Computed values

orthorhombic AuCaLaSi3 (Fmmm) was studied in r2SCAN, where its intraband plasma frequency equals 3.13 eV, its RMS Fermi velocity equals 4.66 ×10⁵ m/s, its ρλ equals 24.5 ×10⁻¹⁶ Ω m², its smallest principal plasma frequency equals 2.65 eV, its plasma frequency along the direction where it is highest equals 3.42 eV and its figure of merit ρλ along the optimal transport axis equals 20.1 ×10⁻¹⁶ Ω m².

Within r2SCAN, Mg$_3$In$_{13}$ (P4/mmm) is found to have an intraband plasma frequency of 7.37 eV, an RMS Fermi velocity of 11.6 ×10⁵ m/s, a ρλ of 11.1 ×10⁻¹⁶ Ω m², a smallest principal plasma frequency of 6.65 eV, a plasma frequency along the direction where it is highest of 7.70 eV and a figure of merit ρλ along the optimal transport axis of 10.3 ×10⁻¹⁶ Ω m².

Within r2SCAN, V$_{12}$Ga$_3$P (Pmmm) is found to have an intraband plasma frequency of 1.94 eV, an RMS Fermi velocity of 1.34 ×10⁵ m/s, a ρλ of 19.6 ×10⁻¹⁶ Ω m², a smallest principal plasma frequency of 1.76 eV, a plasma frequency along the direction where it is highest of 2.24 eV and a figure of merit ρλ along the optimal transport axis of 15.6 ×10⁻¹⁶ Ω m².

SrIn$_3$Ga$_2$ (Immm) was studied in r2SCAN, where its intraband plasma frequency equals 4.68 eV, its RMS Fermi velocity equals 7.54 ×10⁵ m/s, its ρλ equals 18.5 ×10⁻¹⁶ Ω m², its smallest principal plasma frequency equals 4.21 eV, its plasma frequency along the direction where it is highest equals 5.02 eV and its figure of merit ρλ along the optimal transport axis equals 16.6 ×10⁻¹⁶ Ω m².

Within r2SCAN, Sc$_{12}$Co$_6$Sb (Im$\bar{3}$) is found to have an intraband plasma frequency of 1.48 eV, an RMS Fermi velocity of 1.82 ×10⁵ m/s, a ρλ of 45.0 ×10⁻¹⁶ Ω m² and a degree of transport spin polarisation of 64 %.

Within r²SCAN+rVV10, Y$_4$AlTeSe$_2$ (P2/m) is found to have an intraband plasma frequency of 3.38 eV, an RMS Fermi velocity of 5.49 ×10⁵ m/s, a ρλ of 25.4 ×10⁻¹⁶ Ω m², a smallest principal plasma frequency of 2.93 eV, a plasma frequency along the direction where it is highest of 3.80 eV and a figure of merit ρλ along the optimal transport axis of 21.9 ×10⁻¹⁶ Ω m².

LaCoNi2Ga4 (R-3m) was studied in r2SCAN, where its intraband plasma frequency equals 3.39 eV, its RMS Fermi velocity equals 3.86 ×10⁵ m/s, its ρλ equals 17.7 ×10⁻¹⁶ Ω m², its smallest principal plasma frequency equals 2.35 eV, its plasma frequency along the direction where it is highest equals 3.81 eV and its figure of merit ρλ along the optimal transport axis equals 14.5 ×10⁻¹⁶ Ω m².

ZrTi$_2$Au$_6$ (C2/m) was studied in r2SCAN, where its intraband plasma frequency equals 1.99 eV, its RMS Fermi velocity equals 2.04 ×10⁵ m/s, its ρλ equals 28.3 ×10⁻¹⁶ Ω m², its smallest principal plasma frequency equals 1.80 eV, its plasma frequency along the direction where it is highest equals 2.09 eV and its figure of merit ρλ along the optimal transport axis equals 26.8 ×10⁻¹⁶ Ω m².

Within r2SCAN, FeCoP2 (P21/m) is found to have an intraband plasma frequency of 3.17 eV, an RMS Fermi velocity of 4.35 ×10⁵ m/s, a ρλ of 21.8 ×10⁻¹⁶ Ω m², a smallest principal plasma frequency of 2.47 eV, a plasma frequency along the direction where it is highest of 3.99 eV and a figure of merit ρλ along the optimal transport axis of 12.4 ×10⁻¹⁶ Ω m².

Within r2SCAN, Ti3In2Al (P4/mmm) is found to have an intraband plasma frequency of 3.26 eV, an RMS Fermi velocity of 3.68 ×10⁵ m/s, a ρλ of 18.2 ×10⁻¹⁶ Ω m², a smallest principal plasma frequency of 1.29 eV, a plasma frequency along the direction where it is highest of 3.89 eV and a figure of merit ρλ along the optimal transport axis of 12.9 ×10⁻¹⁶ Ω m².

Sr2GaGe (Amm2) was studied in r2SCAN, where its intraband plasma frequency equals 2.19 eV, its RMS Fermi velocity equals 4.02 ×10⁵ m/s, its ρλ equals 42.5 ×10⁻¹⁶ Ω m², its smallest principal plasma frequency equals 0.88 eV, its plasma frequency along the direction where it is highest equals 3.33 eV and its figure of merit ρλ along the optimal transport axis equals 18.8 ×10⁻¹⁶ Ω m².

Within r2SCAN, Ti3Pt5 (Fmmm) is found to have an intraband plasma frequency of 2.64 eV, an RMS Fermi velocity of 3.00 ×10⁵ m/s, a ρλ of 25.7 ×10⁻¹⁶ Ω m², a smallest principal plasma frequency of 2.09 eV, a plasma frequency along the direction where it is highest of 3.48 eV and a figure of merit ρλ along the optimal transport axis of 14.6 ×10⁻¹⁶ Ω m².